At the ωB97M-V/SMD//B3LYP-D4 with no outer waters level, the aqueous [Fe(CH₃S)(H₂O)₅]²⁺ ion (octahedral, sextet, ligand bound by 1 thiol S; ligand, in any protonation state: methanethiolate) (remark: a ligand is largely a radical, so the oxidation state is only formal) shows a Wiberg bond order from Fe to the ligand's thiol S of 0.83, a min. Fe–O(aqua) Wiberg bond order (WBO) of 0.14 and a max Wiberg BO for Fe–aqua bonds of 0.20.